Calculated properties

Within r²SCAN, BaAu2As2 (C2/m) is found to have a permittivity at 633 nm (ε1) of 4.8 and a permittivity at 633 nm (ε2) of 17.
Within r²SCAN, sodium tetracyanoborate (NaBC$_{4}$N$_{4}$) (Fd$\bar{3}$m, no. 227) is found to have a calculated band gap of 7.1 eV.
Within r2SCAN+rVV10, YAgBi$_{2}$S$_{5}$ (Cmc2$_{1}$, no. 36) is found to have a hole mass (along a) of 0.55 m_e, a hole mass (along c) of 0.88 m_e and a hole mass (along b) of 13 m_e.
CaTiV(PO$_{4}$)$_{3}$ (Cc, no. 9) was studied in r2SCAN+U, where its site moments (V) equals 1.51 μB.
Within r2SCAN+rVV10 shifted to the HSE06 gap, K$_{2}$Mg$_{2}$Se$_{2}$S (C2/m, no. 12) is found to have an onset of direct absorption at 1 per μm of 3.89 eV, a calculated onset above band gap of 0.39 eV, an onset of direct absorption at 10 per μm of 4.70 eV, a direct absorption at 589 nm of 0.00 per μm and an efficiency of an ideal solar cell 0.5 μm thick by direct absorption of 0.5 %.
Within r2SCAN+rVV10, C9H14ClNO4 (P-1) is found to have an energy above hull of 435 meV/atom, a cohesive energy of 4.30 eV/atom and a density of 1.54 g/cm³.
Within r²SCAN, BaIn$_{2}$Si$_{2}$ (Cmcm, no. 63) is found to have an absorption of a small sphere in water (400 to 700 nm) of 8.9 μm²/μm³ and an absorption of a small sphere in water (700 to 1350 nm) of 3.0 μm²/μm³.
Within r²SCAN, MnFe$_{2}$Ge$_{3}$ (Cmmm, no. 65) is found to have a nearest neighbours (Fe–Fe) of 2.47 Å, a nearest neighbours (Mn–Ge) of 2.47 Å and a nearest neighbours (Fe–Ge) of 2.50 Å.